First-principles data

Calculations on a Cl atom (bonded to Al; one of 3 alike) of gaseous aluminium trichloride (AlCl3) (isolated gas-phase molecule) with r2SCAN on r2SCAN+rVV10 geometries yield a Bader charge of Cl (ground state) of -0.78 e and a Bader charge of Cl (with the core hole, counting its charge) of 0.06 e.